Computed values

MgTiO3 in P4mm by r²SCAN (remark: doubtful) -> reciprocal of the direction-averaged inverse hole effective mass 1.416 m_e